compound & symmetry & system & method & remark & result & measured \\
\hline
Ag$_6$MgZn & P4/mmm & - & PET-OMAD-S (machine-learned potential) & - & C$_{44}$ 51.39 GPa & - \\
Hf2ZrSe6 & P-3m1 & +1.6% biaxial strain in the (0001) plane & PBE+D3(BJ) & - & minimum optical phonon frequency ω$_{min}$ at the Γ point (imaginary modes negative) 20.70 cm-1 & - \\
rock-salt lanthanum arsenide & Fm$\bar{3}$m & at 3 GPa & WC & doubtful & density of states within about 0.2 eV of the Fermi energy 0.126 states/eV per atom & - \\
NbP$_2$Ta & P$\bar{6}$m2 & - & r2SCAN & - & ΔE$_f$ -1.05 eV/atom & - \\
Ge$_2$N$_2$O & Imm2 & ε_[010] = +1.5%, uniaxial & PBE & - & a 3.103 Å; b-axis lattice constant 9.468 Å; lattice constant c 4.901 Å; density 4.365 g/cm³; mean distance to the closest neighbouring atom 1.811 Å; smallest first-neighbour distance of germanium 1.786 Å & - \\
GeO$_8$Si$_3$ & P3 & under biaxial strain of +2% in the (10$\bar{1}$0) plane & PBE & - & calculated band gap 4.24 eV & - \\
CdO$_2$Sn & P4mm & - & PBE & - & reciprocal of the direction-averaged inverse hole effective mass 0.743 m₀ & - \\
rutile tin dioxide & P4$_2$/mnm & ε_[001] = +1.5%, uniaxial & PBE & - & reciprocal of the direction-averaged inverse hole effective mass 1.464 m₀; strain-induced change in total energy 2.400 meV atom⁻¹; uniaxial stress (+ tensile, − compressive) 4.160 GPa & - \\
LiMg2Zn & Fm-3m & on the lattice of LiMg2Hg & PBE & - & mean distance to the closest neighbouring atom 2.942 Å; ⟨d$_{NN}$⟩ (Zn site, 8-fold coordination) 2.942 Å & - \\
β-gallium oxide & - & ε_[010] = +1%, uniaxial & HSE06@PBE & - & calculated band gap 3.61 eV & unstrained Ga2O3 (C2/m): band gap 4.8 eV (approximate) \\
O$_6$Pb$_2$SnTi & P4/mmm & - & PBE & doubtful & density 8.506 g/cm³; ⟨d$_{NN}$⟩ (Sn site, 6-fold coordination) 2.053 Å & - \\
IrNiRu$_2$ & P2/m & at 5 GPa & PET-OMat-S (machine-learned potential) & - & cell volume per atom 13.1 Å³/atom & - \\
AlInN$_4$Sc$_2$ & R$\bar{3}$m & ε_[0001] = -1%, uniaxial & PBEsol & - & strain-induced change in total energy 1.357 meV atom⁻¹; uniaxial stress (+ tensile, − compressive) -3.824 GPa & - \\
RhPt2 & P-3m1 & +2.25% biaxial strain in the (0001) plane, other dimensions held & PBE & - & density of states within about 0.2 eV of the Fermi energy 2.013 states/eV per atom; mean carrier speed at the Fermi energy 3.359 10⁵ m/s; strain-induced change in total energy 24.33 meV atom⁻¹; mean in-plane stress (negative in compression) 10.92 GPa & - \\
Al$_2$O$_6$PbZr & Imm2 & under biaxial strain of -3% in the (010) plane & PW91 & - & calculated band gap 2.26 eV & - \\
HfMoN2O2 & C2/m & - & r2SCAN & - & ΔE$_f$ -1.82 eV/atom & - \\